Simulation summary

We ran HSE on ScInSe$_{2}$ (R$\bar{3}$m) and found that its volume per atom is 25.6 Å^3/atom.
When MgGa2SnAs4 (I-4) is calculated with r²SCAN+rVV10, the volume per atom is 24.8 Å^3/atom.